Rb<sub>2</sub>K<sub>2</sub>OsO<sub>4</sub> (space group No. 12) by r2SCAN -> ΔH<sub>f</sub> -1.44 eV/atom
CePt2Si (space group Cmcm) by PBEsol -> log₁₀ T<sub>Kondo</sub> (in K) 2.1, fraction of time with no 4f electrons on Ce within the Kondo model 5 %, average mixing strength of the 4f states from the Fermi energy down to 3 eV below it 105 meV